{"formula": "AcAg3Sc4O12", "sg": "Im-3, #204", "xc": "r2SCAN", "formation energy per atom [eV per atom]": -2.4}